First-principles data

compound & system & theory & remark & result \\
\hline
N dopant at the O site of amorphous In-Ga-O with cation ratio In:Ga = 2:1 & mean over sites, Fermi level at the conduction band minimum, against ½N2 and ½O2 & r2SCAN meta-GGA & a learned potential made the glass; not checked against measurements, and a related check on crystals missed & energy of formation for charge state +1 5.15 eV; energy of formation for charge state -1 4.34 eV \\
CHCHCHC* on Al/Ir-terminated IrAl(110) & - & rev-vdW-DF2 & this method missed its lab check & formation energy with CH4(g) and H2(g) as reference states 4.80 eV \\
MoHO2Cl_ads on molybdenum (110) & - & r²SCAN+rVV10//rev-vdW-DF2 & the same calculation in rev-vdW-DF2 missed its lab check & ΔE_form (ref. Mo(s), HCl(g), H2O(g), H2(g)) -4.55 eV \\
TiH(NH)F adsorbed on N/Ti-terminated TiN(100) & - & RPBE//rev-vdW-DF2 & the same calculation in rev-vdW-DF2 missed its lab check & ΔE_form (ref. Ti(s), HF(g), NH3(g), H2(g)) -2.26 eV \\